First-principles data

When Mn on Zr's site in monoclinic ZrO2 [P21/c] (charge -1, spin 2, about C1 symmetry, nucleus: Mn with 6 O at 1.89 to 2.28 Å, part of the defect and with the most spin) is calculated with DD-PBE0 on HSE06 geometries (remark: not checked against measurements), the e²Qq/h (⁵⁵Mn) is -45.3 MHz.